| formula | space group | system | functional | remark | result |
|---|---|---|---|---|---|
| MgCd₂Zn₃O₆ | P3m1 | - | GGA-PBE | - | ΔHf -1.46 eV per atom |
| ordered Si₀.₈₇₅Ge₀.₁₂₅ | P-43m | - | MACE-MPA-0 (machine-learned potential) | - | bulk modulus K 84 GPa |
| AgAl₄(100) | C2/m | t_film = 4.1 Å | DFT-LDA | doubtful: it includes the strain energy of another functional's geometry | surface energy γ 1.19 J m-2 |
| TiSnSe4 | C2/m | sheet, 1 layer | PBE+D3(BJ) | - | ΔHf -0.57 eV per atom |